With r²SCAN, we obtain for wolframite-type TaGaO4 a softest optical mode frequency at q = 0 (negative if unstable) of 116.0 cm^-1, a lattice thermal conductivity at 300 K, averaged over x, y and z of 9.605 W/mK and an average lattice thermal conductivity of the isotopically pure crystal at 300 K of 9.628 W/mK.

Calculations on ordered InSe0.25S0.75 in Cm with HSE06+D3(BJ) yield a softest optical mode frequency at q = 0 (negative if unstable) of 46.82 cm^-1.

With r²SCAN, we obtain for Al5GaP6 in P-4m2 (at 2 GPa) (remark: doubtful: the differences between the cells may be largely numerical noise or rounding) a softest optical mode frequency at q = 0 (negative if unstable) of 84.34 cm^-1.

Calculations on Li2YRhO4 in P2/m with GGA-PBEsol (remark: doubtful) yield a softest optical mode frequency at q = 0 (negative if unstable) of -45.21 cm^-1, a one-third of the trace of the high-frequency dielectric tensor of 5.679 and a directionally averaged long-wavelength refractive index of 2.383.